## Mn6CoOs(111) (Cmmm, #65)
r2SCAN meta-GGA results
specific surface energy: 2.27 J m-2

## La3BiTe2 (Cmmm), (001) surface
r2SCAN meta-GGA results
specific surface energy: 0.48 J m-2

## Fe6AlGe(112) (P4/mmm, #123)
r2SCAN meta-GGA results
specific surface energy: 1.98 J m-2

## Tb7MnBr12 (R-3), (3-1-21) surface
r2SCAN meta-GGA results
remark: perhaps lowered by a distortion
specific surface energy: 0.28 J m-2

## Sc5ZrN6(10-1) (C2/m, #12)
r2SCAN meta-GGA results
specific surface energy: 1.43 J m-2

## Al2SiTe(100) (Pna21, #33)
r2SCAN+rVV10 results
specific surface energy: 0.76 J m-2

## HfRuGa(21-30) (P-62m, #189)
r2SCAN meta-GGA results
specific surface energy: 2.01 J m-2

## RbK2GdV2O8(0001) (P-3m1, #164)
r2SCAN+U results
remark: may be polar
specific surface energy: 0.77 J m-2

## Sc5SiSe4(110) (I4/m, #87)
r2SCAN meta-GGA results
specific surface energy: 0.73 J m-2

## Nd3Rh3Si(100) (C2/m, #12)
r2SCAN meta-GGA results
specific surface energy: 1.05 J m-2

## MgZr4N5(310) (I4/m, #87)
r2SCAN meta-GGA results
specific surface energy: 1.55 J m-2

## GaTa4Se8(100) (F-43m, #216)
r2SCAN meta-GGA results
specific surface energy: 0.35 J m-2

## Pb3CdSe4 (R-3m), (01-12) surface
r2SCAN+rVV10 results
specific surface energy: 0.54 J m-2

## Tl2BeSnTe4(321) (I-42m, #121)
r2SCAN+rVV10 results
specific surface energy: 0.38 J m-2

## Hf3Ni2Si3(130) (Cmcm, #63), spin-paired calculation
r2SCAN meta-GGA results
specific surface energy: 2.10 J m-2

## Li2ZnS2(10-11) (P3m1, #156)
r2SCAN+rVV10 results
remark: perhaps lowered by a distortion
specific surface energy: 0.59 J m-2

## La2Fe2Co15(11-20) (R-3m, #166)
r2SCAN meta-GGA results
specific surface energy: 1.96 J m-2

## Ti4MoTe4 (I4/m), (120) surface
DFT (PBEsol) results
specific surface energy: 0.57 J m-2

## STGS(20-21) (P321, #150)
r2SCAN meta-GGA results
specific surface energy: 1.23 J m-2

## Sr2Rh7P6 (P-421m), (100) surface
r2SCAN meta-GGA results
specific surface energy: 1.25 J m-2

## monoclinic Pt3Si(110)
r2SCAN meta-GGA results
specific surface energy: 1.50 J m-2

## ZrPdSb (Pnma), (101) surface
r2SCAN meta-GGA results
specific surface energy: 1.20 J m-2

## YZr2N3 (I4/mmm), (001) surface
r2SCAN meta-GGA results
specific surface energy: 1.35 J m-2

## Tl2Cu2ZrTe4(101) (C2/m, #12)
r2SCAN meta-GGA results
specific surface energy: 0.21 J m-2

## Cu2BeSiTe4(102) (I-4, #82)
r2SCAN+rVV10 results
remark: may be polar
specific surface energy: 0.61 J m-2

## VB3(111) (C2/m, #12)
r2SCAN meta-GGA results
specific surface energy: 2.59 J m-2

## Mo3Si4(110) (I4/mmm, #139)
r2SCAN meta-GGA results
specific surface energy: 2.18 J m-2

## ytterbium(II) bromide(011) (Pnnm, #58)
r2SCAN meta-GGA results
remark: may be polar
specific surface energy: 1.17 J m-2

## Al(IO3)3 (P63), (11-20) surface
r2SCAN meta-GGA results
specific surface energy: 0.61 J m-2

## BaIrIn4 (Pmma), (101) surface
r2SCAN meta-GGA results
specific surface energy: 0.85 J m-2

## Cs2GeSe3(110) (C2/m, #12)
r2SCAN+rVV10 results
remark: perhaps lowered by a distortion
specific surface energy: 0.23 J m-2

## hexagonal niobium disilicide(21-31)
r2SCAN meta-GGA results
specific surface energy: 2.18 J m-2